fluorite-type silica by WC (remark: doubtful: it includes the strain energy of another functional's geometry) => total-energy difference E − E_P212121 878.2 meV atom⁻¹